First-principles data

isolated slab with 6 metal-atom layers built from bulk ferroelectric Pca21 HfO2 in the (001) orientation, polar axis c, with 3 H2O taken up on each face and 1 × (H⁺ taken off on the positive face and H⁺ added on the negative face) per 26 Å² cell by LDA on r2SCAN+rVV10 geometries (remark: not checked against measurements; some molecules are loosely bound and turn easily; sensitive to the arrangement of H) → vacuum-level shift on going from the negatively to the positively polarised face 1.08 eV